DFT results

| compound | system | method | remark | result |
|---|---|---|---|---|
| bare molybdenum(110) | reaction SiH2(NEt2)2 → C8H21N2Si* + H* (by C-H scission; SiH2(NEt2)2 = bis(diethylamino)silane) at a full inhibitor layer of butanethiol (bound by BuSH → C4H9S* + ½ H2; 5.9 per nm²), less one molecule per cell,, 1.54 nm² cell, gas at 10 Pa | transition-state theory on rev-vdW-DF2//r2SCAN+rVV10 | not checked against measurements; an unconfirmed saddle; assumes that the H is carried off; with estimated vibrations | log10 of the net rate per site in s⁻¹, ignoring competing reactions (150 °C) -17.1; log10 of the net rate per site in s⁻¹, ignoring competing reactions (250 °C) -14.5; log10 of the net rate per site in s⁻¹, ignoring competing reactions (350 °C) -12.7 |
| a 6-atom Ru cluster on bare MgO(100) | unreacted with the surface | PBEsol | the same calculation in r2SCAN+rVV10 missed its lab check; the flat form isn't level | energy of the heaped or upright form less the flat-lying form -2.34 eV |
| bare ruthenium(0001) | reaction [C4H9S]* + Ru(chd)(CO)3 → [C4H9S]Ru(chd)(CO)2* + CO (Ru(chd)(CO)3 = tricarbonyl(1,3-cyclohexadiene)ruthenium) at a full inhibitor layer of butanethiol (bound by BuSH → C4H9S* + ½ H2; 5.7 per nm²), less one molecule per cell,, 1.57 nm² cell, gas at 10 Pa | transition-state theory on rev-vdW-DF2//r2SCAN+rVV10 | not checked against measurements; from a constrained structure, not a true saddle; the final products' energy is unknown; the top may be a constrained point on the way into the layer; with estimated vibrations | log10 of the net rate per site in s⁻¹, ignoring competing reactions (150 °C) -43.9; log10 of the net rate per site in s⁻¹, ignoring competing reactions (250 °C) -35.9; log10 of the net rate per site in s⁻¹, ignoring competing reactions (350 °C) -30.4 |
| F loss from CF3CF2CHF2⁺ to give CF3CF2CHF⁺ in the gas phase | parent molecule: 1,1,1,2,2,3,3-heptafluoropropane | ωB97M-V//ωB97X-D3(BJ) | not checked against measurements | dissociation energy at 0 K 2.74 eV |